Formula & Symmetry & Case & Functional & Remark & Result & observed \\
\hline
ZrTaNbN$_{3}$ & Imm2 & biaxially strained by +2.4% in the (001) plane & LDA & - & mean density of states in a window of roughly ±0.2 eV centred on E$_{F}$ 0.423 states/eV per atom; strain energy 19.86 meV per atom; average in-plane stress (tensile positive) 11.85 GPa & - \\
CoNiGeSi & P2$_{1}$ & - & r²SCAN & - & mean density of states in a window of roughly ±0.2 eV centred on E$_{F}$ 0.416 states/eV per atom & - \\
Ga$_{3}$AlN$_{2}$P$_{2}$ & Cm & - & SCAN & - & mean density of states in a window of roughly ±0.2 eV centred on E$_{F}$ 0.065 states/eV per atom & - \\
cubic perovskite BaMoO$_{3}$ & Pm$\bar{3}$m & under 2 GPa pressure & PBE & - & mean density of states in a window of roughly ±0.2 eV centred on E$_{F}$ 0.396 states/eV per atom & - \\
Li$_{3}$ZnSn & R3m & - & r²SCAN & - & mean density of states in a window of roughly ±0.2 eV centred on E$_{F}$ 0.206 states/eV per atom & - \\
rock-salt CdTe & Fm$\bar{3}$m & - & PW91 & - & mean density of states in a window of roughly ±0.2 eV centred on E$_{F}$ 0.445 states/eV per atom; mean magnitude of the group velocity on the Fermi surface 5.354 10⁵ m/s & - \\
Ba$_{2}$ZrRuO$_{6}$ & Fm$\bar{3}$m & biaxially strained by -1% in the (001) plane & PBE & - & mean density of states in a window of roughly ±0.2 eV centred on E$_{F}$ 0.264 states/eV per atom; spin polarisation near the Fermi level -97.32 %; maximum site-projected spin moment 1.389 μB; strain energy 3.278 meV per atom; average in-plane stress (tensile positive) -3.580 GPa & - \\
W$_{2}$MoCrN$_{4}$ & Cm & biaxially strained by +0.75% in the (100) plane & PBEsol & doubtful & mean density of states in a window of roughly ±0.2 eV centred on E$_{F}$ 0.510 states/eV per atom & - \\
CdCoO$_{2}$ & P$\bar{4}$m2 & - & RPBE & not the ground state & mean density of states in a window of roughly ±0.2 eV centred on E$_{F}$ 0.273 states/eV per atom; mean magnitude of the group velocity on the Fermi surface 1.680 10⁵ m/s; spin polarisation near the Fermi level -85.31 %; maximum site-projected spin moment 2.513 μB & - \\
Ni$_{2}$OSI$_{2}$ & Pmm2 & - & rev-vdW-DF2 & - & mean density of states in a window of roughly ±0.2 eV centred on E$_{F}$ 0.542 states/eV per atom & - \\
AuNiSn$_{2}$ & P$\bar{6}$m2 & - & PBE & - & mean density of states in a window of roughly ±0.2 eV centred on E$_{F}$ 0.420 states/eV per atom & - \\
Mn$_{4}$FeNiB$_{4}$ & C2/m & - & WC & - & mean density of states in a window of roughly ±0.2 eV centred on E$_{F}$ 0.918 states/eV per atom; spin polarisation near the Fermi level 11.67 %; maximum site-projected spin moment 1.600 μB & - \\
V$_{2}$SnGeH$_{2}$ & Pmm2 & - & LDA & - & mean density of states in a window of roughly ±0.2 eV centred on E$_{F}$ 0.514 states/eV per atom & - \\
Mo4Re & C2/m & -0.5% biaxial strain in the (001) plane & PBE & - & mean density of states in a window of roughly ±0.2 eV centred on E$_{F}$ 0.816 states/eV per atom & - \\
In4N2PAs & Pm & - & revTPSS & - & mean density of states in a window of roughly ±0.2 eV centred on E$_{F}$ 0.152 states/eV per atom & - \\
Ba2FeNbO6 & P4/mmm & +2% biaxial strain in the (001) plane, other dimensions held & PBEsol & - & mean density of states in a window of roughly ±0.2 eV centred on E$_{F}$ 0.256 states/eV per atom; spin polarisation near the Fermi level -44.10 %; maximum site-projected spin moment 3.492 μB; strain energy 11.71 meV per atom; average in-plane stress (tensile positive) 6.969 GPa & - \\
Co$_{2}$NiGe$_{2}$Si & P3m1 & - & r²SCAN & - & mean density of states in a window of roughly ±0.2 eV centred on E$_{F}$ 0.508 states/eV per atom & - \\
PbCdTe$_{2}$ & P4/mmm & - & PBE & doubtful & mean density of states in a window of roughly ±0.2 eV centred on E$_{F}$ 0.213 states/eV per atom & - \\
Cu2F3 & R-3c & on the lattice of Ag2F3 & r²SCAN & - & mean density of states in a window of roughly ±0.2 eV centred on E$_{F}$ 0.986 states/eV per atom; spin polarisation near the Fermi level -100 %; maximum site-projected spin moment 0.429 μB & - \\
RuRh & C2 & - & revTPSS & - & mean density of states in a window of roughly ±0.2 eV centred on E$_{F}$ 0.956 states/eV per atom & - \\
1T-PtSe$_{2}$ & P$\bar{3}$m1 & - & r²SCAN & - & mean density of states in a window of roughly ±0.2 eV centred on E$_{F}$ 0.199 states/eV per atom; mean magnitude of the group velocity on the Fermi surface 4.519 10⁵ m/s & - \\
TaTiCN & P4/mmm & under +1.8% shear between [001] and [100] & r²SCAN & - & mean density of states in a window of roughly ±0.2 eV centred on E$_{F}$ 0.334 states/eV per atom; mean magnitude of the group velocity on the Fermi surface 8.316 10⁵ m/s; strain energy 1.785 meV per atom; shear stress 3.114 GPa & - \\
Ga3AlP2Sb2 & P3m1 & - & optB88-vdW & - & mean density of states in a window of roughly ±0.2 eV centred on E$_{F}$ 0.058 states/eV per atom & - \\
MoWCO & P3m1 & in the unit cell of TaWCO & PBEsol & - & mean density of states in a window of roughly ±0.2 eV centred on E$_{F}$ 0.406 states/eV per atom; mean magnitude of the group velocity on the Fermi surface 2.767 10⁵ m/s & - \\
Sn$_{2}$SSe$_{3}$ & P3m1 & - & PBE & - & mean density of states in a window of roughly ±0.2 eV centred on E$_{F}$ 0.404 states/eV per atom & - \\
HfMoP$_{2}$ & Imm2 & - & PBE & - & mean density of states in a window of roughly ±0.2 eV centred on E$_{F}$ 0.199 states/eV per atom; mean magnitude of the group velocity on the Fermi surface 2.949 10⁵ m/s & - \\
Ba$_{4}$BiSb & I4mm & -3% (001) biaxial strain, out-of-plane dimension fixed & AM05 & doubtful & mean density of states in a window of roughly ±0.2 eV centred on E$_{F}$ 0.596 states/eV per atom & - \\
Si$_{5}$Ge$_{2}$Sn$_{3}$ & Cm & biaxially strained by +2% in the (001) plane & PBEsol & doubtful: the k-mesh, or the interpolation on it, may be too coarse & mean density of states in a window of roughly ±0.2 eV centred on E$_{F}$ 0.075 states/eV per atom & - \\
GeCSi$_{6}$ & Pm & - & r²SCAN & - & mean density of states in a window of roughly ±0.2 eV centred on E$_{F}$ 0.057 states/eV per atom & - \\
hexagonal VB$_{2}$ & - & - & PBEsol & - & mean density of states in a window of roughly ±0.2 eV centred on E$_{F}$ 0.394 states/eV per atom; mean magnitude of the group velocity on the Fermi surface 4.983 10⁵ m/s; Drude plasma energy ħω_p averaged over directions 6.120 eV; ω$_{p}$ (basal plane) 5.827 eV; c-axis Drude plasma frequency 6.668 eV; directionally averaged resistivity–mean free path product 7.110 10⁻¹⁶ Ω m² & - \\
CoFe & Cmmm & -0.5% uniaxial strain along [001] & PBE & - & mean density of states in a window of roughly ±0.2 eV centred on E$_{F}$ 0.861 states/eV per atom; mean magnitude of the group velocity on the Fermi surface 3.601 10⁵ m/s; spin polarisation near the Fermi level -61.50 %; maximum site-projected spin moment 2.531 μB & unstrained CoFe (ordered CsCl type, Pm-3m): ordered moment = 3.05 μB (for Fe, approximate) \\
Ir$_{2}$Sb & Fm$\bar{3}$m & - & AM05 & - & mean density of states in a window of roughly ±0.2 eV centred on E$_{F}$ 0.322 states/eV per atom; mean magnitude of the group velocity on the Fermi surface 9.992 10⁵ m/s; G$_{Hill}$ 69.17 GPa; E$_{Hill}$ 187.9 GPa; single-crystal elastic constant C11 326.2 GPa; single-crystal elastic constant C12 168.7 GPa & - \\